Simulation summary

Task: estimate the DFT-PBEsol result for GdSc2ZnN (P4/mmm) (at 10 GPa).
Answer: cell length a 4.262 Å, c-axis lattice parameter 4.597 Å, density 6.492 g/cm³, mean NN distance 2.341 Å, d_min(Sc–first shell) 2.131 Å and longest Sc bond length in the first coordination shell 2.131 Å

Task: estimate the DFT-r2SCAN result for LaFe4Al8 (#139) (spin-restricted).
Answer: cell length a 8.743 Å, c-axis lattice parameter 4.942 Å, density 5.082 g/cm³ and mean NN distance 2.582 Å
Experimentally, LaFe4Al8 (ThMn12 type, I4/mmm) has a = 8.82 Å (X-ray diffraction).

Q: What does DFT-r2SCAN give for NbPd2 (#71)?
A: The cell length a is 2.832 Å, the lattice parameter b is 3.924 Å, the c-axis lattice parameter is 8.413 Å, the density is 10.86 g/cm³, the mean NN distance is 2.795 Å and the d_min(Pd–first shell) is 2.795 Å.

Q: What does DFT-r2SCAN give for W2CoAl3 (#166) ((0001) biaxial strain, ε = -1.5%)?
A: The cell length a is 4.907 Å, the c-axis lattice parameter is 11.42 Å, the density is 10.62 g/cm³, the mean NN distance is 2.492 Å, the d_min(W–first shell) is 2.731 Å and the longest W bond length in the first coordination shell is 3.030 Å.

Q: What does DFT-HSE06 give for NaLiMgZrSe4 (P2/m) (-1% uniaxial strain along [100])?
A: The cell length a is 6.645 Å, the lattice parameter b is 3.904 Å, the c-axis lattice parameter is 7.064 Å, the density is 4.411 g/cm³, the mean NN distance is 2.732 Å and the d_min(Zr–first shell) is 2.670 Å.

Q: What does DFT-PBEsol give for In4Bi3Sb (#107)?
A: The cell length a is 6.878 Å, the c-axis lattice parameter is 9.759 Å, the density is 8.691 g/cm³ and the mean NN distance is 3.063 Å.

Task: estimate the DFT-PBE result for RbPrMnS4 (P21/c).
Answer: cell length a 6.792 Å, lattice parameter b 6.447 Å, c-axis lattice parameter 18.25 Å and conventional unit cell angle β 107.0 degrees

Task: estimate the DFT-r2SCAN result for Ti2Sb2TeSe (Imm2).
Answer: cell length a 3.701 Å, lattice parameter b 5.658 Å, c-axis lattice parameter 12.80 Å, density 6.762 g/cm³, mean NN distance 2.737 Å and d_min(Te–first shell) 2.770 Å